First-principles data

gaseous TaCl4(OPh), name: tetrachloro(phenoxo)tantalum | ωB97X-D3(BJ) | Hirshfeld partial charge on tantalum: 0.65 e | minimum Hirshfeld atomic charge q(Cl): -0.20 e | most positive stockholder (Hirshfeld) charge of any Cl atom: -0.12 e | Hirshfeld charge on the phenoxo ligand: -0.08 e
gaseous Ta(NtBu)(NEt2)⁻, doublet, anion of: (tert-butylimido)(diethylamido)tantalum | ωB97X-D3(BJ) | Hirshfeld partial charge on tantalum: -0.06 e | Hirshfeld partial charge of the tert-butylimido (NtBu) ligand: -0.57 e | Hirshfeld charge of the diethylamido group: -0.37 e | Ta Hirshfeld spin population: 0.98 | Hirshfeld spin population on the NtBu ligand: -0.01 | Hirshfeld α − β electron population on the N(CH₂CH₃)₂ ligand: 0.03
gaseous TaF5(OMe2), name: (dimethyl ether)pentafluorotantalum | ωB97X-D3(BJ) | Hirshfeld partial charge on tantalum: 0.88 e | minimum Hirshfeld atomic charge q(F): -0.24 e | most positive stockholder (Hirshfeld) charge of any F atom: -0.20 e | Hirshfeld charge on the dimethyl ether ligand: 0.28 e
gaseous TaCl5(NHMe2)⁺, doublet, in loosely held pieces, cation of: pentachloro(dimethylamine)tantalum | ωB97X-D3(BJ) | Hirshfeld partial charge on tantalum: 0.62 e | minimum Hirshfeld atomic charge q(Cl): -0.18 e | most positive stockholder (Hirshfeld) charge of any Cl atom: -0.03 e | Ta Hirshfeld spin population: 0.00 | lowest spin population on an individual chlorine atom from Hirshfeld analysis: 0.00 | highest Hirshfeld atomic spin density on any Cl atom: 0.01
gaseous Ta(NEt)I3⁺, doublet, cation of: (ethylimido)triiodotantalum | ωB97X-D3(BJ) | Hirshfeld partial charge on tantalum: 0.49 e | Hirshfeld charge on the ethylimido ligand: 0.15 e | minimum Hirshfeld atomic charge q(I): 0.09 e | most positive stockholder (Hirshfeld) charge of any I atom: 0.17 e | Ta Hirshfeld spin population: 0.01 | Hirshfeld spin population on the ethylimido ligand: 0.75
gaseous TaF4(NH2), name: amidotetrafluorotantalum | ωB97X-D3(BJ) | Hirshfeld partial charge on tantalum: 0.95 e | minimum Hirshfeld atomic charge q(F): -0.23 e | most positive stockholder (Hirshfeld) charge of any F atom: -0.22 e | total Hirshfeld charge of the coordinated NH2 group: -0.05 e
gaseous TaF5(SMe2)⁻, doublet, anion of: (dimethyl sulfide)pentafluorotantalum | ωB97X-D3(BJ) | Hirshfeld partial charge on tantalum: 0.51 e | minimum Hirshfeld atomic charge q(F): -0.36 e | most positive stockholder (Hirshfeld) charge of any F atom: -0.28 e | Hirshfeld charge on the dimethyl sulfide ligand: 0.11 e | Ta Hirshfeld spin population: 0.72 | lowest spin population on an individual fluorine atom from Hirshfeld analysis: 0.00
gaseous TaCl(NH2), name: amidochlorotantalum | ωB97X-D3(BJ) (remark: a ground state's spin is unsure) | Hirshfeld partial charge on tantalum: 0.29 e | Hirshfeld partial charge on chlorine: -0.19 e | total Hirshfeld charge of the coordinated NH2 group: -0.09 e | Ta Hirshfeld spin population: 0.99 | Cl Hirshfeld spin population: 0.01 | Hirshfeld spin density on the amido ligand: 0.00
gaseous TaClBr⁻, triplet, anion of: bromochlorotantalum | ωB97X-D3(BJ) (remark: a ground state's spin is unsure) | Hirshfeld partial charge on tantalum: -0.33 e | Hirshfeld partial charge on chlorine: -0.33 e | Hirshfeld partial charge on bromine: -0.34 e | Ta Hirshfeld spin population: 1.97 | Cl Hirshfeld spin population: 0.02 | Br Hirshfeld spin population: 0.02
gaseous Ta(NEtMe)⁺, quartet, rearranged, cation of: (ethylmethylamido)tantalum | ωB97X-D3(BJ) (remark: a ground state's spin is unsure) | Hirshfeld partial charge on tantalum: 0.74 e | Ta Hirshfeld spin population: 2.91
gaseous TaHF⁺, triplet, cation of: fluorohydridotantalum | ωB97X-D3(BJ) | Hirshfeld partial charge on tantalum: 1.14 e | Hirshfeld partial charge on hydrogen: -0.05 e | Hirshfeld partial charge on fluorine: -0.09 e | Ta Hirshfeld spin population: 1.98 | H Hirshfeld spin population: 0.01 | F Hirshfeld spin population: 0.01
gaseous TaCl2(NMe2)⁻, doublet, anion of: dichloro(dimethylamido)tantalum | ωB97X-D3(BJ) (remark: a ground state's spin is unsure) | Hirshfeld partial charge on tantalum: -0.01 e | net charge on each Cl atom from Hirshfeld population analysis: -0.33 e | dimethylamido ligand charge (Hirshfeld): -0.33 e | Ta Hirshfeld spin population: 0.90 | Hirshfeld spin population on each Cl atom: 0.01 | Hirshfeld α − β electron population of the N(CH₃)₂ fragment: 0.07
gaseous TaF5(NMe3)⁺, doublet, in loosely held pieces, cation of: pentafluoro(trimethylamine)tantalum | ωB97X-D3(BJ) | Hirshfeld partial charge on tantalum: 1.06 e | minimum Hirshfeld atomic charge q(F): -0.25 e | most positive stockholder (Hirshfeld) charge of any F atom: -0.18 e | Ta Hirshfeld spin population: 0.00 | Hirshfeld spin population on each F atom: 0.00
gaseous TaI3⁺, doublet, cation of: tantalum triiodide | ωB97X-D3(BJ) | Hirshfeld partial charge on tantalum: 0.49 e | net charge on each I atom from Hirshfeld population analysis: 0.17 e | Ta Hirshfeld spin population: 1.02 | Hirshfeld spin population on each I atom: -0.01
gaseous Ta(O)Me3⁺, doublet, cation of: trimethyloxotantalum | ωB97X-D3(BJ) | Hirshfeld partial charge on tantalum: 0.90 e | Hirshfeld partial charge on oxygen: -0.30 e | minimum Hirshfeld partial charge on any one CH3 ligand: 0.02 e | most positive methyl ligand charge (Hirshfeld): 0.36 e | Ta Hirshfeld spin population: 0.18 | O Hirshfeld spin population: 0.03
gaseous TaCl4(OH)⁺, doublet, cation of: tetrachloro(hydroxo)tantalum | ωB97X-D3(BJ) | Hirshfeld partial charge on tantalum: 0.75 e | minimum Hirshfeld atomic charge q(Cl): 0.02 e | most positive stockholder (Hirshfeld) charge of any Cl atom: 0.10 e | charge on the hydroxy group from Hirshfeld population analysis: 0.02 e | Ta Hirshfeld spin population: 0.01 | lowest spin population on an individual chlorine atom from Hirshfeld analysis: 0.00
gaseous TaH2F⁺, doublet, cation of: fluorodihydridotantalum | ωB97X-D3(BJ) | Hirshfeld partial charge on tantalum: 1.18 e | net charge on each H atom from Hirshfeld population analysis: -0.05 e | Hirshfeld partial charge on fluorine: -0.08 e | Ta Hirshfeld spin population: 0.99 | Hirshfeld spin population on each H atom: 0.01 | F Hirshfeld spin population: 0.00
gaseous TaF5(NMe3), name: pentafluoro(trimethylamine)tantalum | ωB97X-D3(BJ) | Hirshfeld partial charge on tantalum: 0.87 e | minimum Hirshfeld atomic charge q(F): -0.23 e | most positive stockholder (Hirshfeld) charge of any F atom: -0.21 e | Hirshfeld charge on the trimethylamine ligand: 0.28 e
gaseous Ta(NH2)3⁺, doublet, cation of: triamidotantalum | ωB97X-D3(BJ) | Hirshfeld partial charge on tantalum: 0.88 e | stockholder (Hirshfeld) charge on each amido group: 0.04 e | Ta Hirshfeld spin population: 0.99 | integrated Hirshfeld spin density on each amido ligand: 0.00
gaseous TaF3Cl2⁺, doublet, cation of: dichlorotrifluorotantalum | ωB97X-D3(BJ) | Hirshfeld partial charge on tantalum: 1.05 e | minimum Hirshfeld atomic charge q(F): -0.13 e | most positive stockholder (Hirshfeld) charge of any F atom: -0.11 e | minimum Hirshfeld atomic charge q(Cl): 0.14 e | most positive stockholder (Hirshfeld) charge of any Cl atom: 0.15 e | Ta Hirshfeld spin population: 0.00
gaseous TaF5(C2H4), name: (ethylene)pentafluorotantalum | ωB97X-D3(BJ) | Hirshfeld partial charge on tantalum: 0.92 e | minimum Hirshfeld atomic charge q(F): -0.23 e | most positive stockholder (Hirshfeld) charge of any F atom: -0.18 e | Hirshfeld partial charge on the coordinated ethylene: 0.17 e
gaseous TaCl5(SMe2)⁺, doublet, in loosely held pieces, cation of: pentachloro(dimethyl sulfide)tantalum | ωB97X-D3(BJ) (remark: DFT may falsely share the charge between the ion's pieces) | Hirshfeld partial charge on tantalum: 0.63 e | minimum Hirshfeld atomic charge q(Cl): -0.13 e | most positive stockholder (Hirshfeld) charge of any Cl atom: -0.03 e | Ta Hirshfeld spin population: 0.01 | lowest spin population on an individual chlorine atom from Hirshfeld analysis: 0.00 | highest Hirshfeld atomic spin density on any Cl atom: 0.20
gaseous Ta(NH2)⁺, quartet, cation of: amidotantalum | ωB97X-D3(BJ) (remark: a ground state's spin is unsure) | Hirshfeld partial charge on tantalum: 0.92 e | total Hirshfeld charge of the coordinated NH2 group: 0.08 e | Ta Hirshfeld spin population: 2.97 | Hirshfeld spin density on the amido ligand: 0.03
gaseous TaEtCl4, name: tetrachloro(ethyl)tantalum | ωB97X-D3(BJ) | Hirshfeld partial charge on tantalum: 0.62 e | total Hirshfeld charge of the C₂H₅ ligand: -0.08 e | minimum Hirshfeld atomic charge q(Cl): -0.15 e | most positive stockholder (Hirshfeld) charge of any Cl atom: -0.11 e